Cr3Si in Fm-3m / r2SCAN meta-GGA (remark: doubtful) / computed band gap 0.00 eV [measured: Cr3Si (A15, Pm-3n): band gap 0 eV (metallic, no gap)]